First-principles data

formula; space group; functional; E_f [eV per atom]
NaAl2NbO6; P4mm; PBE; -2.3